Computed values

We ran DFT (PBEsol) on triclinic CuMnO2 [P-1] (-1% uniaxial strain along [100]) and found that its electron effective mass is 0.97 electron masses.

We ran DFT (PBEsol) on monoclinic PbCdSn2SeS3 [Cm] (remark: doubtful: the gap is so narrow that the bands may be inverted) and found that its electron effective mass is 0.21 electron masses.

We ran HSE06+D3 on monoclinic C10H8N2S2 [P2_1/c] (at 4 GPa) (remark: doubtful) and found that its electron effective mass is 1.02 electron masses.

We ran SOGGA on triclinic C4H5N3O2 [P1] (+2% uniaxial strain along [010], other dimensions held) (remark: doubtful) and found that its electron effective mass is 3.06 electron masses.